Calculated properties

According to MS-PBEl, trigonal SnC [No. 156] (remark: doubtful: it includes the strain energy of another functional's geometry) has a formation energy from the elements of 0.80 eV per atom.

At the PBEsol level, rhombohedral La2NiHgO6 [No. 148] shows an average volume per atom of 12.9 Å³ per atom.

At the r2SCAN level, tetragonal ordered Ga0.2Al0.8As [No. 119] (uniaxial [110] strain of +2%) (remark: doubtful) shows an effective mass of electrons of 0.34 m0.

At the MACE-MPA-0 (machine-learned potential) level, orthorhombic ZrMnIr [No. 74] (+1.5% biaxial (001) strain at constant perpendicular cell length) shows an E_strained − E_unstrained of 8.211 meV per atom and an average in-plane stress (tensile positive) of 5.279 GPa.

At the SevenNet-0 (machine-learned potential) level, orthorhombic Hf3PbO [No. 63] shows a lowest zone-centre optic mode frequency (negative when imaginary) of 49.23 cm^-1.

According to MACE-MPA-0 (machine-learned potential), trigonal CaMnF6 [No. 149] has a bulk modulus B_0 of 45 GPa.

At the PBEsol level, trigonal Ir2Ni [No. 164] (-0.75% (11-20) biaxial strain) shows an average volume per atom of 12.9 Å³ per atom.

According to HISS, monoclinic C14H18Ag2Cl4N2 [No. 12] has a computed smallest valence-to-conduction band gap at the same k-point of 1.912 eV.